Crystal & Space group & Case & Functional & Remark & Result \\
\hline
Hf$_{2}$Nb$_{3}$N$_{5}$ & R$\bar{3}$m & - & PET-OMat-S (machine-learned potential) & - & shear modulus (VRH average) 98.23 GPa; E$_{VRH}$ 262.9 GPa; elastic modulus C$_{11}$ 405.8 GPa; elastic modulus C$_{12}$ 174.3 GPa; elastic modulus C$_{13}$ 240.4 GPa; elastic modulus C$_{33}$ 319.5 GPa \\
InGa$_{3}$Al$_{2}$N$_{6}$ & P3m1 & +1.5% (0001) biaxial strain & DFT-PBE & - & length of lattice vector a 3.290 angstrom; c lattice constant 15.79 angstrom; calculated density 5.185 g/cm^3; mean NN distance 1.961 angstrom; minimum first-shell coordination distance d$_{min}$ of Ga 1.976 angstrom; longest Ga bond length in the first coordination shell 2.002 angstrom \\
orthorhombic H2HgSnO4 & Pmc21, no. 26 & +2% biaxial strain in the (001) plane, other dimensions held & SevenNet-0 (machine-learned potential) & - & energy relative to the unstrained structure 5.142 meV per atom; average in-plane stress (σ$_{xx}$ + σ$_{yy}$)/2 (tensile > 0) 3.424 GPa \\
Ta$_{2}$Nb$_{2}$CN$_{3}$ & P$\bar{6}$m2 & - & AM05 & - & calculated band gap E$_{g}$ 0.00 eV \\
NiSe & Fm$\bar{3}$m & - & PET-OMAD-S (machine-learned potential) & - & isotropic aggregate V$_{P}$ 4.756 km s⁻¹; transverse sound velocity v$_{t}$ of the polycrystalline aggregate 2.128 km s⁻¹; Debye temperature Θ$_{D}$ from the average sound velocity 291.9 K \\
Sc$_{2}$AlN$_{3}$ & I4/mmm & +3% strain along the [110] axis, no transverse cell relaxation & DFT-PBE & without LO-TO splitting & highest optical phonon frequency at Γ 693 cm⁻¹ \\
Al$_{4}$Te$_{2}$SeS & P3m1 & at a pressure of 2 GPa & PBE+D3(BJ) & without LO-TO splitting & highest optical phonon frequency at Γ 470 cm⁻¹ \\
trigonal ordered HfS0.5Se0.5Te & P3m1, no. 156 & - & DFT (r2SCAN) & doubtful: the gap is so narrow that the bands may be crossed or inverted & calculated band gap E$_{g}$ 0.11 eV \\
Hf$_{3}$NbSi$_{8}$ & C222 & - & DFT (r2SCAN) & - & calculated density 7.581 g/cm^3; mean NN distance 2.595 angstrom; length of lattice vector a 8.518 angstrom; b-axis lattice constant 8.796 angstrom; c lattice constant 4.988 angstrom; ⟨d⟩ from the Nb site to its 10 NNs 2.760 angstrom \\
CaCuP & P6$_{3}$/mmc & -1.5% (0001) biaxial strain & DFT-PBEsol & - & energy relative to the unstrained structure 6.100 meV per atom; average in-plane stress (σ$_{xx}$ + σ$_{yy}$)/2 (tensile > 0) -3.450 GPa \\
Mo$_{3}$ZrNb$_{2}$N$_{6}$ & P3m1 & - & DFT-PBEsol & - & enthalpy of formation -0.88 eV/atom \\
SbGaSeTe$_{2}$ & R3m & - & PET-OMAD-S (machine-learned potential) & doubtful: it includes the strain energy of another functional's geometry & enthalpy of formation -0.20 eV/atom \\